Within r2SCAN+D3(BJ), TaSn₂Pt₂Se₁₀ (C2/m) is found to have a cell volume per atom of 24 Å^3/atom.
Within GGA-PBEsol, Hg4Se3Te (R3m) (-2% biaxial strain in the (0001) plane) is found to have a cell volume per atom of 30 Å^3/atom.